Computed values

| compound | space group | theory | result |
|---|---|---|---|
| Co2SrSi2 | Fddd | DFT (r2SCAN) | elastic constant (C11) 125 GPa; elastic constant (C12) 42.8 GPa; elastic constant (C13) 93.0 GPa; elastic constant (C22) 195 GPa; elastic constant (C23) 87.4 GPa; elastic constant (C33) 184 GPa |
| Ga2Au2La | P4/nmm | DFT (r2SCAN) | wavelength (dip in reflectance) 400 nm; reflectance (dip in reflectance) 39 % |
| Mg4ZrAu5 | P4/mmm | DFT (r2SCAN) | resistivity times mean free path along worst axis 16.9 ×10⁻¹⁶ Ω m²; spin polarisation of current -1 % |
| Al2CuW | Cmmm | DFT (r2SCAN) | reflectance (450 nm) 47 %; reflectance (550 nm) 49 %; reflectance (633 nm) 48 %; reflectance (650 nm) 49 % |
| TaCs2Br2Cl4 | I4/mmm | r2SCAN+rVV10 shifted to the HSE06 gap | refractive index at 589 nm (across c) 1.78; refractive index at 589 nm (along c) 1.73 |
| As4Se2S3 | C2/c | r2SCAN+rVV10 | hole mass (along [10−1]) 0.33 m_e; hole mass (at 8° from [101]) 1.1 m_e; hole mass (along b) 5.4 m_e |
| ThRbCsCl6 | P-31c | r2SCAN+rVV10 | band centre from the valence band top (filled shells, Th 5f) -0.59 eV; electrons per atom (filled shells, Cl 3p) 5.5; band centre from the valence band top (filled shells, Cl 3p) -0.81 eV |
| Co4Fe3Ge2 | P-3m1 | DFT (r2SCAN) | bulk modulus 179 GPa |